First-principles data

GaBSb2 (space group R3m) by GGA-PBE => density of electronic states g(E) within roughly 0.2 eV on either side of the Fermi level 0.059 states/eV per atom
body-centered cubic molybdenum by GGA-PBEsol => C44 109.5 GPa [observed: C44 = 109 GPa (single crystal, 293 K)]
TaW2MoP4 (space group Amm2) by MS2 => density of electronic states g(E) within roughly 0.2 eV on either side of the Fermi level 0.371 states/eV per atom
Hf2TiN3 (space group P-3m1), -3% biaxial strain in the (0001) plane by WC => density of electronic states g(E) within roughly 0.2 eV on either side of the Fermi level 0.323 states/eV per atom
ZnPbO2, two-dimensional structure by GGA-PBE (remark: doubtful) => CBM depth below vacuum 2.18 eV
GePb3C6 (space group Cm) by rSCAN (remark: doubtful: it includes the strain energy of another functional's geometry) => formation enthalpy 0.93 eV atom⁻¹
GeScGaSe4 (space group I-4m2) by GGA-PBEsol => calculated density 5.425 g/cm3, mean distance to the closest neighbouring atom 2.659 Å, unit-cell parameter a 5.370 Å, lattice parameter c 10.68 Å, avg. NN distance at the Ga site (6 neighbors) 2.667 Å
rock-salt GeS (space group Fm-3m) by GGA-PBEsol => arithmetic mean of the Voigt and Reuss shear moduli 54.05 GPa, VRH Young's modulus 129.8 GPa, C11 199.7 GPa, C12 8.58 GPa, C44 36.20 GPa, ν_H 0.201
1T-hafnium(IV) selenide (space group P-3m1) by vdW-DF-cx => arithmetic mean of the Voigt and Reuss shear moduli 29.45 GPa, VRH Young's modulus 70.21 GPa, C11 124.6 GPa, C12 25.16 GPa, C13 9.89 GPa
Sr2ZnN2 (space group I4/mmm), +2% biaxial strain in the (001) plane by GW (G0W0 from PBE) => theoretical electronic band gap 1.73 eV
calcite-type SrCO3 (space group R-3c), -1.5% uniaxial strain along [1-100] by GGA-PBEsol => strain energy per atom 0.606 meV per atom, uniaxial stress σ (positive in tension) -0.833 GPa
ScGaS3 (space group P3m1), at 0.5 GPa by GW (G0W0 from PBEsol) => theoretical electronic band gap 2.44 eV
ZrSn2S6 (space group C2/m), -0.75% biaxial strain in the (001) plane by rev-vdW-DF2 => theoretical electronic band gap 0.55 eV
PtNi3GeSi3 (space group Pm) by PET-OMat-S (machine-learned potential) (remark: without LO-TO splitting) => ω_max(Γ) 406 cm^-1
NbWMo2 (space group P2/m) by PET-OMat-S (machine-learned potential) => cell volume per atom 16.4 Å^3/atom
Nb2TiVO8 (space group Pmmm) by LAK => density of electronic states g(E) within roughly 0.4 eV on either side of the Fermi level 0.354 states/eV per atom, spin polarization near the Fermi level 59.72 %, maximum site-projected spin moment 1.579 μ_B